First-principles data

Within r2SCAN+rVV10, the BaHBr(001) (P4/nmm)/InAs(110) (F-43m) interface is found to have a work of separation of 0.186 J/m², a shortest distance across of 3.29 Å and an interface dipole of -0.0698 eV. the HfN(100) (Fm-3m)/Ru(0001) (P63/mmc) interface was studied in r2SCAN+rVV10, where its work of separation equals 3.37 J/m², its shortest distance across equals 2.32 Å and its contact potential equals -2.91 eV. Within r2SCAN+rVV10, the CsH(100) (Fm-3m)/HfO2(100) (Pca21) interface is found to have a work of separation of 0.603 J/m², a shortest distance across of 2.03 Å and an interface dipole of -1.74 eV. the Ti2AlC(0001) (P63/mmc)/BN(110) (F-43m) interface was studied in r2SCAN+rVV10 (remark: this method failed a lab check: work of separation), where its work of separation equals 3.81 J/m². Within r2SCAN+rVV10, the VTc(111) (Pm-3m)/NiSb2(010) (Pnnm) interface, coincidence cell 4 is found to have a work of separation of 3.45 J/m², a shortest distance across of 2.49 Å and a contact potential of -0.486 eV. Within r2SCAN+rVV10, the BaTiO3(11-20) (R3m)/La2O3(110) (Ia-3) interface is found to have a work of separation of 1.91 J/m², a shortest distance across of 1.90 Å and an interface dipole of 1.68 eV. Within r2SCAN+rVV10, the HfZrO4(001) (P21) [ferroelectric hafnia (100)]/ZnO(10-10) (P63mc) interface, coincidence cell 2 is found to have a work of separation of 1.83 J/m², a shortest distance across of 1.96 Å and an interface dipole of 0.471 eV. Within r2SCAN+rVV10, P-3m1 La2O3(01-11) on P-3m1 Sm2O2S(0001), fit 2 is found to have a work of separation of 1.61 J/m², a shortest distance across of 2.33 Å and an interface dipole of -0.776 eV. Within r2SCAN+rVV10, the CdSe(10-10) (P63mc)/BaSnO3(100) (Pm-3m) interface is found to have a work of separation of 0.929 J/m², a shortest distance across of 2.30 Å and an interface dipole of 1.48 eV. the Pd2Si(10-10) (P-62m)/Cr(111) (Im-3m) interface was studied in r2SCAN+rVV10, where its work of separation equals 3.94 J/m², its shortest distance across equals 2.46 Å and its contact potential equals 0.875 eV. the BaNiF6(10-10) (R-3m)/PtS(101) (P42/mmc) interface was studied in r2SCAN+rVV10, where its work of separation equals 0.802 J/m², its shortest distance across equals 2.11 Å and its interface dipole equals 1.38 eV. Within r2SCAN+rVV10, the TaC(100) (Fm-3m)/Ag2F(01-11) (P-3m1) interface is found to have a work of separation of 1.75 J/m², a shortest distance across of 2.03 Å and a contact potential of -1.03 eV. Within r2SCAN+rVV10, the CdS(11-20) (P63mc)/Ta2O5(111) (C2/c) interface is found to have a work of separation of 0.668 J/m², a shortest distance across of 2.20 Å and an interface dipole of -0.152 eV. Within r2SCAN+rVV10, the YSi2(11-20) (P6/mmm)/AgInS2(101) (I-42d) interface (remark: this method failed a lab check: work of separation) is found to have a work of separation of 0.915 J/m². Within r2SCAN+rVV10, the ScPt(111) (Pm-3m)/NdOBr(001) (P4/nmm) interface (remark: this method failed a lab check: work of separation) is found to have a work of separation of 0.510 J/m². the NaNO3(0001) (R-3c)/ZnGeO3(0001) (R-3) interface was studied in r2SCAN+rVV10, where its work of separation equals 0.406 J/m², its shortest distance across equals 2.11 Å and its interface dipole equals -0.357 eV.